[HSE06 on r2SCAN geometries] amorphous InGaZnO4 (cooled at 3 K/ps), Ga atom (bonded to 4 O; 3.78 Å from the defect) at an O vacancy holding one H (charge +1; as H on metal; the missing O was bonded to 3 In and 1 Zn; nearest metals Zn at 2.0 Å, In at 2.0 Å, In at 2.7 Å, In at 3.1 Å and Ga at 3.3 Å) (remark: such values missed their lab check; a learned potential made the glass): gallium-71 quadrupolar coupling C_Q = -13.3 MHz